Computed values

acetylacetone (enol) adsorbed on fluorinated α-Al2O3(0001), with 15.3 bridging F per nm², coverage 0.73 × 10¹⁴ cm⁻², molecular state | r²SCAN+rVV10 | E_def(surface) 0.01 eV | E(adsorbate in adsorbed geometry) − E(relaxed free adsorbate) 0.00 eV | E_int between the deformed adsorbate and surface -0.48 eV | dispersion component of the adsorption energy from the nonlocal correlation functional -0.34 eV
adsorbed AsH3 on alpha-quartz SiO2(0001), 9.7 geminal SiOH/nm², coverage 0.70 × 10¹⁴ cm⁻², molecular state | r²SCAN+rVV10 | E_def(surface) 0.00 eV | E(adsorbate in adsorbed geometry) − E(relaxed free adsorbate) 0.00 eV | E_int between the deformed adsorbate and surface -0.24 eV | dispersion component of the adsorption energy from the nonlocal correlation functional -0.13 eV | ΔZPE of adsorption 0.02 eV | highest-frequency harmonic mode of the adsorbate 2209 1/cm